Calculated properties

At the r2SCAN on HSE06 geometries level, the B–N complex (B(C)–N(C)) in 3C-silicon carbide in F-43m (3C polytype, charge +1, spin 1/2, about Cs symmetry, nucleus: C with 4 Si at 1.87 to 1.89 Å, 3.1 Å from the atom with the most spin, mean of 2 alike) shows a Voronoi atomic spin population ρ of 0.023 electrons.

According to r2SCAN on HSE06 geometries, the Al–H complex (Al(Hf)–H(i)) in orthorhombic hafnium oxide (HfO2) in Pca21 (charge +1, spin 1/2, about C1 symmetry, nucleus: Hf with 7 O at 2.04 to 2.23 Å, 2.04 Å from the atom with the most spin) (remark: a lower, rearranged state exists; the electron may be partly the host's own) has a Voronoi atomic spin population ρ of -0.016 electrons.